With PBE+D3(BJ), we obtain for P substituting for S (site 3 of 3) in W2S3Se (space group P3m1) (1 in 12) a lattice constant a of 3.196 Å, a unit-cell edge length c of 12.11 Å, an average distance from the dopant site to its 3 nearest neighbors of 2.425 Å and a relative change in volume per atom of -0.808 %.